DFT results

## hydroxylated α-cristobalite SiO2(101) with 4.9 single silanols per nm², reaction O-Sn(NMe2)3* + H2O + H2O → O-Sn(NMe2)2(OH)* + HNMe2 + H2O (co-reactant's ligand exchange; following O-H* + Sn(NMe2)4 → O-Sn(NMe2)3* + HNMe2; the grafted Sn is bonded to one O of the surface), 1.63 nm² surface cell
r2SCAN+rVV10 results
d(Sn-O) of the new bond, product: 1.96 Å